At the r²SCAN+rVV10 level, the band of the rock of CH3 bonded to Si (mixed with the Si-O stretch of OH bonded to Si; the highest in wavenumber of 3 such; 4 modes per cell) at the reacting site after the step O-H* + SiMe3(NMe2) → O-SiMe3* + HNMe2 on fully OH-covered Si-face 4H-SiC(0001) surface (one OH on each surface Si) (1.0 nm² supercell) (remark: not checked against measurements; an idealized termination; the product may have lower forms) shows a per-cell infrared absorption intensity for light polarized normal to the surface of 70 km/mol.
According to HSE06 on r²SCAN+rVV10 geometries, GaN in the flat-layer P6_3/mmc-type hexagonal structure (planarity imposed), 16.7% of cation sites occupied by Y (epitaxially strained to the (0001) plane of the wurtzite phase at +3% biaxial strain, single Ga40Y8N48 SQS) (remark: not checked against measurements) has a highest occupied level with respect to that of the wurtzite film, using the anions for alignment of 0.43 eV and a lowest unoccupied level with respect to that of the wurtzite film, using the anions for alignment of 0.18 eV.